Relaxed structures from a DFT study of ZrCp(NMe2)3 adsorbed on bare Pd(111)

They can include metastable forms and reference structures, such as a clean host or a free molecule. Learned potentials proposed many of the starting structures, and made any amorphous part.

A slab (C11H23N3Pd64Zr), relaxed in r2SCAN+rVV10 with the first 32 atoms held:
102
Lattice="11.0037 0 0 -5.5019 9.5295 0 0 0 31" pbc="T T F"
Pd 0 1.589 5
Pd 2.751 1.589 5
Pd 5.503 1.589 5
Pd 8.254 1.589 5
Pd -1.375 3.971 5
Pd 1.375 3.971 5
Pd 4.127 3.971 5
Pd 6.878 3.971 5
Pd -2.751 6.354 5
Pd 0 6.354 5
Pd 2.751 6.354 5
Pd 5.503 6.354 5
Pd -4.127 8.736 5
Pd -1.375 8.736 5
Pd 1.375 8.736 5
Pd 4.127 8.736 5
Pd 1.375 0.794 7.246
Pd 4.127 0.794 7.246
Pd 6.878 0.794 7.246
Pd 9.629 0.794 7.246
Pd 0 3.177 7.246
Pd 2.751 3.177 7.246
Pd 5.503 3.177 7.246
Pd 8.254 3.177 7.246
Pd -1.375 5.559 7.246
Pd 1.375 5.559 7.246
Pd 4.127 5.559 7.246
Pd 6.878 5.559 7.246
Pd -2.751 7.942 7.246
Pd 0 7.942 7.246
Pd 2.751 7.942 7.246
Pd 5.503 7.942 7.246
Pd -1.366 2.378 9.441
Pd 4.123 2.381 9.448
Pd 6.879 2.381 9.45
Pd 1.378 2.391 9.461
Pd -2.747 4.766 9.452
Pd 0.013 4.802 9.498
Pd 2.747 4.799 9.504
Pd 5.502 4.767 9.454
Pd -1.34 7.138 9.512
Pd 4.096 7.135 9.509
Pd -4.126 7.151 9.452
Pd -2.739 9.522 9.468
Pd 0.024 9.504 9.507
Pd 2.727 9.501 9.499
Pd 5.496 9.522 9.464
Pd 1.38 7.145 9.76
Pd 0.018 1.579 11.719
Pd 2.748 1.582 11.725
Pd 5.489 1.61 11.676
Pd 8.274 1.608 11.669
Pd -1.382 3.946 11.669
Pd 1.382 3.939 11.705
Pd 4.139 3.953 11.685
Pd 6.879 3.973 11.713
Pd -2.773 6.355 11.686
Pd 5.527 6.355 11.694
Pd -4.121 8.741 11.73
Pd -1.402 8.748 11.731
Pd 4.16 8.747 11.714
Pd -0.022 6.342 12.021
Pd 2.774 6.343 12.039
Pd 1.377 8.763 12.004
H 8.097 1.49 13.822
H -1.342 4.129 13.807
H 4.103 4.154 13.847
H 5.681 1.5 13.863
H -2.568 6.201 13.919
H 5.323 6.248 13.921
N -0.464 6.033 14.114
N 3.224 6.061 14.141
N 1.384 9.299 14.091
H 4.783 0.016 14.215
H 8.993 0.006 14.183
H 0.391 4.09 14.168
H 2.385 4.112 14.272
H -1.745 7.713 14.32
H 4.493 7.754 14.33
C 5.704 0.556 14.446
C 8.078 0.552 14.418
C -0.54 4.604 14.413
C 3.32 4.638 14.468
C -1.737 6.638 14.508
C 4.495 6.68 14.518
Zr 1.37 7.152 14.539
H 5.713 0.832 15.51
H 8.088 0.85 15.475
H -0.8 4.426 15.465
H 3.615 4.495 15.517
H -1.946 6.445 15.571
H 4.717 6.486 15.577
C 0.21 7.719 16.819
H -0.781 8.147 16.795
H -0.179 5.531 16.923
C 1.929 6.214 16.904
C 0.529 6.342 16.876
C 2.486 7.518 16.88
H 3.534 7.77 16.92
C 1.422 8.435 16.853
H 1.517 9.507 16.873
H 2.474 5.287 16.976

A slab (C11H23N3Pd64Zr), relaxed in r2SCAN+rVV10 with the first 32 atoms held:
102
Lattice="11.0037 0 0 -5.5019 9.5295 0 0 0 31" pbc="T T F"
Pd 0 1.589 5
Pd 2.751 1.589 5
Pd 5.503 1.589 5
Pd 8.254 1.589 5
Pd -1.375 3.971 5
Pd 1.375 3.971 5
Pd 4.127 3.971 5
Pd 6.878 3.971 5
Pd -2.751 6.354 5
Pd 0 6.354 5
Pd 2.751 6.354 5
Pd 5.503 6.354 5
Pd -4.127 8.736 5
Pd -1.375 8.736 5
Pd 1.375 8.736 5
Pd 4.127 8.736 5
Pd 1.375 0.794 7.246
Pd 4.127 0.794 7.246
Pd 6.878 0.794 7.246
Pd 9.629 0.794 7.246
Pd 0 3.177 7.246
Pd 2.751 3.177 7.246
Pd 5.503 3.177 7.246
Pd 8.254 3.177 7.246
Pd -1.375 5.559 7.246
Pd 1.375 5.559 7.246
Pd 4.127 5.559 7.246
Pd 6.878 5.559 7.246
Pd -2.751 7.942 7.246
Pd 0 7.942 7.246
Pd 2.751 7.942 7.246
Pd 5.503 7.942 7.246
Pd -1.371 2.378 9.448
Pd 1.376 2.38 9.447
Pd 4.137 2.377 9.455
Pd 6.875 2.377 9.455
Pd -2.747 4.77 9.458
Pd 0.003 4.802 9.485
Pd 2.756 4.771 9.455
Pd 5.507 4.763 9.463
Pd -4.116 7.14 9.46
Pd 4.125 7.14 9.458
Pd -5.5 9.526 9.452
Pd -2.718 9.508 9.49
Pd 2.721 9.506 9.491
Pd -1.346 7.16 9.614
Pd 1.357 7.16 9.605
Pd 0.003 9.496 9.606
Pd 0.008 1.578 11.727
Pd 2.745 1.603 11.675
Pd 5.511 1.621 11.72
Pd 8.274 1.602 11.679
Pd -1.38 3.941 11.679
Pd 1.393 3.943 11.668
Pd 4.142 3.971 11.715
Pd 6.878 3.968 11.718
Pd -2.781 6.325 11.734
Pd 2.789 6.332 11.727
Pd 5.506 6.336 11.723
Pd -4.146 8.726 11.687
Pd 4.154 8.727 11.683
Pd 0 6.312 11.992
Pd -1.405 8.741 11.998
Pd 1.408 8.746 12.016
H 2.766 1.403 13.815
H 1.261 4.079 13.815
H 8.226 1.405 13.851
H -1.147 4.061 13.888
H 3.951 8.836 13.869
H -3.943 8.851 13.902
H 2.161 5.571 14.136
N 0.05 5.799 14.092
N -1.84 9.031 14.099
N 1.855 9.021 14.132
H 4.501 1.452 14.163
H 6.512 1.436 14.293
H -2.046 5.533 14.282
H -3.107 7.338 14.273
H 3.131 7.33 14.311
C 3.576 0.929 14.41
C 1.253 5.025 14.4
C 7.45 0.911 14.474
C -1.114 5 14.478
Zr 0.006 7.941 14.535
C -3.108 8.409 14.483
C 3.135 8.407 14.487
H 7.756 1.037 15.521
H 3.325 1.098 15.466
H -1.063 4.719 15.539
H 1.29 4.738 15.459
H -3.322 8.58 15.548
H 3.383 8.614 15.537
H -2.054 6.745 16.782
C -1.12 7.285 16.811
H 0.392 5.663 16.891
C 0.17 6.716 16.86
C 1.116 7.756 16.892
C -0.967 8.687 16.859
C 0.406 8.985 16.891
H -1.768 9.405 16.892
H 6.336 0.443 16.951
H 2.185 7.632 16.951

A slab (C11H23N3Pd64Zr), relaxed in r2SCAN+rVV10 with the first 32 atoms held:
102
Lattice="11.0037 0 0 -5.5019 9.5295 0 0 0 31" pbc="T T F"
Pd 0 1.589 5
Pd 2.751 1.589 5
Pd 5.503 1.589 5
Pd 8.254 1.589 5
Pd -1.375 3.971 5
Pd 1.375 3.971 5
Pd 4.127 3.971 5
Pd 6.878 3.971 5
Pd -2.751 6.354 5
Pd 0 6.354 5
Pd 2.751 6.354 5
Pd 5.503 6.354 5
Pd -4.127 8.736 5
Pd -1.375 8.736 5
Pd 1.375 8.736 5
Pd 4.127 8.736 5
Pd 1.375 0.794 7.246
Pd 4.127 0.794 7.246
Pd 6.878 0.794 7.246
Pd 9.629 0.794 7.246
Pd 0 3.177 7.246
Pd 2.751 3.177 7.246
Pd 5.503 3.177 7.246
Pd 8.254 3.177 7.246
Pd -1.375 5.559 7.246
Pd 1.375 5.559 7.246
Pd 4.127 5.559 7.246
Pd 6.878 5.559 7.246
Pd -2.751 7.942 7.246
Pd 0 7.942 7.246
Pd 2.751 7.942 7.246
Pd 5.503 7.942 7.246
Pd 5.505 0 9.469
Pd 8.254 0.003 9.465
Pd -1.371 2.38 9.466
Pd 1.379 2.384 9.465
Pd 4.126 2.392 9.479
Pd 6.876 2.402 9.506
Pd -0.001 4.766 9.464
Pd 2.761 4.777 9.517
Pd 5.509 4.763 9.536
Pd 8.236 4.755 9.502
Pd -1.376 7.146 9.466
Pd 1.402 7.137 9.505
Pd 4.126 7.131 9.521
Pd 6.861 7.14 9.485
Pd -5.501 9.527 9.466
Pd -2.751 9.527 9.471
Pd 0.013 1.582 11.727
Pd 2.755 1.576 11.726
Pd 5.49 1.568 11.721
Pd 8.263 1.582 11.712
Pd 1.378 3.943 11.717
Pd -1.361 3.964 11.711
Pd -2.746 6.371 11.709
Pd -0.002 6.355 11.71
Pd -4.122 8.732 11.728
Pd -1.373 8.736 11.738
Pd 1.376 8.741 11.721
Pd 4.149 8.744 11.712
Pd 4.12 3.95 11.803
Pd 5.499 6.336 11.844
Pd 6.86 3.979 11.89
Pd 2.783 6.34 11.897
H 0.631 6.67 13.809
H 8.34 2.399 13.877
H 5.814 7.626 13.851
N 6.934 3.995 13.964
H -2.025 4.58 14.026
H -3.19 5.928 14.016
N 2.73 6.37 13.986
H 6.655 1.893 14.142
H 2.226 2.787 14.14
H 1.123 4.979 14.107
H 3.829 8.188 14.068
H 2.074 8.384 14.168
H 4.652 1.742 14.335
Zr 4.65 4.898 14.347
C 1.355 6.018 14.347
C 7.386 2.665 14.379
C 7.99 4.917 14.391
C 2.919 7.743 14.47
C 2.958 3.044 14.899
C 6.064 7.573 14.924
C 4.255 2.497 15.001
H -3.848 7.692 14.996
H 1.179 6.205 15.416
H 5.608 8.445 15.416
H 7.601 2.652 15.457
H 8.031 4.953 15.489
N 5.626 6.323 15.521
H 2.983 7.743 15.569
C 2.801 3.976 15.947
C 4.896 3.097 16.116
H 1.914 4.539 16.173
H 5.889 2.884 16.474
C 3.989 4.005 16.697
C 6.096 6.301 16.894
H 7.134 6.659 16.947
H 6.078 5.301 17.32
H 5.502 6.965 17.539
H 4.155 4.617 17.568

A slab (C11H23N3Pd64Zr), relaxed in rev-vdW-DF2 with the first 32 atoms held:
102
Lattice="11.0752 0 0 -5.5376 9.5914 0 0 0 31.2015" pbc="T T F"
Pd 0 1.599 5.032
Pd 2.769 1.599 5.032
Pd 5.539 1.599 5.032
Pd 8.308 1.599 5.032
Pd -1.384 3.997 5.032
Pd 1.384 3.997 5.032
Pd 4.154 3.997 5.032
Pd 6.923 3.997 5.032
Pd -2.769 6.395 5.032
Pd 0 6.395 5.032
Pd 2.769 6.395 5.032
Pd 5.539 6.395 5.032
Pd -4.154 8.793 5.032
Pd -1.384 8.793 5.032
Pd 1.384 8.793 5.032
Pd 4.154 8.793 5.032
Pd 1.384 0.799 7.293
Pd 4.154 0.799 7.293
Pd 6.923 0.799 7.293
Pd 9.692 0.799 7.293
Pd 0 3.198 7.293
Pd 2.769 3.198 7.293
Pd 5.539 3.198 7.293
Pd 8.308 3.198 7.293
Pd -1.384 5.595 7.293
Pd 1.384 5.595 7.293
Pd 4.154 5.595 7.293
Pd 6.923 5.595 7.293
Pd -2.769 7.994 7.293
Pd 0 7.994 7.293
Pd 2.769 7.994 7.293
Pd 5.539 7.994 7.293
Pd -1.379 2.394 9.506
Pd 1.383 2.408 9.525
Pd 4.147 2.396 9.509
Pd 6.921 2.396 9.512
Pd -2.768 4.795 9.51
Pd 5.535 4.796 9.511
Pd -4.156 7.201 9.505
Pd -2.76 9.587 9.526
Pd 5.528 9.588 9.523
Pd 0.009 4.833 9.565
Pd 2.759 4.83 9.566
Pd -1.351 7.186 9.563
Pd 4.118 7.184 9.559
Pd 0.025 9.567 9.569
Pd 2.738 9.565 9.564
Pd 1.385 7.194 9.826
Pd -2.795 6.394 11.74
Pd 5.556 6.393 11.744
Pd 0.009 1.592 11.796
Pd 2.762 1.594 11.799
Pd 5.524 1.617 11.752
Pd 8.318 1.617 11.752
Pd -1.396 3.971 11.75
Pd 1.382 3.965 11.787
Pd 4.161 3.976 11.754
Pd 6.919 3.994 11.785
Pd -4.154 8.8 11.793
Pd -1.408 8.807 11.788
Pd 4.174 8.808 11.777
Pd -0.023 6.378 12.103
Pd 2.785 6.38 12.107
Pd 1.383 8.815 12.125
H -2.6 6.346 13.9
H 5.361 6.335 13.917
H 5.692 1.474 13.956
H 8.149 1.47 13.967
H -1.397 4.226 13.99
H 4.159 4.221 13.992
N -0.503 6.145 14.215
N 3.261 6.139 14.216
H -1.757 7.869 14.29
H 4.518 7.861 14.288
N 1.379 9.348 14.251
H 4.802 0.002 14.42
H 0.334 4.193 14.402
H 2.423 4.186 14.384
H 3.494 9.586 14.43
C -1.783 6.794 14.52
C 4.54 6.788 14.527
C 5.734 0.556 14.593
C 8.101 0.551 14.601
C -0.605 4.73 14.594
C 3.36 4.722 14.589
Zr 1.38 7.193 14.65
H 5.782 0.895 15.646
H -2.074 6.646 15.577
H 4.821 6.65 15.589
H 8.05 0.885 15.656
H -0.885 4.625 15.662
H 3.627 4.61 15.659
H 1.327 4.803 16.901
C 1.356 5.889 16.927
H 3.54 6.329 17.008
H -0.803 6.45 17.016
C 2.519 6.694 16.974
C 0.237 6.756 16.977
C 2.127 8.048 17.005
C 0.704 8.087 17.01
H 2.797 8.901 17.065
H 0.082 8.975 17.075

A slab (C11H23N3Pd64Zr), relaxed in vdW-DF2 with the first 32 atoms held:
102
Lattice="11.5682 0 0 -5.7841 10.0183 0 0 0 32.5903" pbc="T T F"
Pd 0 1.671 5.256
Pd 2.892 1.671 5.256
Pd 5.785 1.671 5.256
Pd 8.677 1.671 5.256
Pd -1.446 4.175 5.256
Pd 1.445 4.175 5.256
Pd 4.339 4.175 5.256
Pd 7.231 4.175 5.256
Pd -2.892 6.68 5.256
Pd 0 6.68 5.256
Pd 2.892 6.68 5.256
Pd 5.785 6.68 5.256
Pd -4.339 9.184 5.256
Pd -1.446 9.184 5.256
Pd 1.445 9.184 5.256
Pd 4.339 9.184 5.256
Pd 1.445 0.835 7.618
Pd 4.339 0.835 7.618
Pd 7.231 0.835 7.618
Pd 10.123 0.835 7.618
Pd 0 3.34 7.618
Pd 2.892 3.34 7.618
Pd 5.785 3.34 7.618
Pd 8.677 3.34 7.618
Pd -1.446 5.844 7.618
Pd 1.445 5.844 7.618
Pd 4.339 5.844 7.618
Pd 7.231 5.844 7.618
Pd -2.892 8.349 7.618
Pd 0 8.349 7.618
Pd 2.892 8.349 7.618
Pd 5.785 8.349 7.618
Pd -1.437 2.502 9.92
Pd 1.445 2.518 9.941
Pd 4.33 2.503 9.922
Pd 7.23 2.503 9.924
Pd -2.889 5.015 9.926
Pd 5.782 5.014 9.927
Pd -4.339 7.523 9.928
Pd -2.879 10.011 9.946
Pd 5.772 10.013 9.944
Pd 0.014 5.064 9.985
Pd 2.88 5.059 9.987
Pd -1.395 7.504 10
Pd 4.29 7.501 9.995
Pd 0.034 9.98 9.996
Pd 2.855 9.979 9.988
Pd 1.452 7.508 10.376
Pd 5.774 1.694 12.25
Pd 8.693 1.694 12.247
Pd -1.455 4.157 12.249
Pd 0.012 1.667 12.315
Pd 2.888 1.67 12.314
Pd 1.448 4.147 12.285
Pd 4.349 4.164 12.255
Pd 7.229 4.181 12.297
Pd -2.912 6.682 12.264
Pd 5.803 6.682 12.268
Pd -4.337 9.19 12.32
Pd -1.48 9.203 12.313
Pd 4.371 9.199 12.297
Pd -0.013 6.683 12.743
Pd 1.445 9.203 12.71
Pd 2.897 6.684 12.754
H 5.992 1.387 14.692
H 8.469 1.382 14.699
H -1.286 4.475 14.675
H 4.163 4.463 14.681
H -2.547 6.612 14.77
H 5.429 6.593 14.785
N -0.432 6.406 14.995
N 3.312 6.397 14.998
N 1.443 9.68 14.952
H 0.421 4.446 15.112
H 2.452 4.439 15.101
H -0.677 9.93 15.072
H 3.564 9.919 15.073
H -1.715 8.108 15.189
H 4.602 8.094 15.197
C 6.018 0.466 15.292
C 8.439 0.459 15.295
C 3.396 4.941 15.306
C -0.523 4.952 15.306
C -1.73 7.035 15.372
C 4.611 7.02 15.381
Zr 1.441 7.508 15.431
H 8.438 0.743 16.356
H 6.02 0.755 16.351
H -0.812 4.794 16.354
H 3.674 4.779 16.356
H -1.955 6.848 16.431
H 4.828 6.833 16.443
C 0.289 7.958 17.833
C 2.589 7.996 17.827
H 3.608 8.351 17.842
C 1.426 8.804 17.835
H 0.139 5.728 17.934
H 2.813 5.773 17.93
C 0.754 6.61 17.869
C 2.169 6.634 17.867
H -0.74 8.281 17.855
H 1.408 9.88 17.857
